Simulation summary

* ZrS<sub>2</sub> (Pbca): r2SCAN density 4.272 g/cm^3, average nearest-neighbor distance 2.541 Å, lattice parameter a 6.189 Å, unit-cell edge length b 12.10 Å, unit-cell edge length c 6.450 Å, average distance from the S site to its first coordination shell 2.633 Å [experimental value: ZrS2 (C6 (CdI2 type), P-3m1): density 3.87 g/cm³ (298 K)]